DFT results

We ran GGA-PBEsol on In2MgGeN4 (space group I-42m) (-1.5% biaxial strain in the (100) plane) and found that its energy relative to the unstrained structure is 3.544 meV atom⁻¹ and its average in-plane normal stress (+ tensile, − compressive) is -2.844 GPa.
We ran MACE-MPA-0 (machine-learned potential) on Pb3HfTi2O9 (space group P4mm) and found that its elastic stiffness coefficient c44 is 6.12 GPa, its Voigt-Reuss-Hill Poisson ratio ν_VRH is 0.356, its speed of sound (longitudinal, polycrystalline) is 3.519 km s⁻¹, its speed of sound (shear waves, polycrystal) is 1.663 km s⁻¹ and its elastic Debye temperature θ_D is 228.9 K.
We ran MACE-MPA-0 (machine-learned potential) on HgCd2SeTe2 (space group Cm) and found that its volume per atom is 35 Å³/atom.
We ran r²SCAN on Al4Ga2P3As3 (space group Pmm2) and found that its heat of formation is -0.6 eV/atom.